Calculated properties

r²SCAN gives monoclinic KSF5 in Cc an electron density of states mass of 5.9 m_e, an effective density of conduction states at 300 K of 3.6e+20 per cm³, a distance to the next conduction band of 0.00 eV, a hole mass of 13 m_e, a hole density of states mass of 26 m_e and an effective density of valence states at 300 K of 3.3e+21 per cm³. r2SCAN+rVV10 gives rhombohedral Bi2MgTe4 in R-3m an electron density of states mass of 0.60 m_e, an effective density of conduction states at 300 K of 1.2e+19 per cm³, a distance to the next conduction band of 0.36 eV, a hole mass of 0.48 m_e, a hole density of states mass of 0.43 m_e and an effective density of valence states at 300 K of 7.2e+18 per cm³.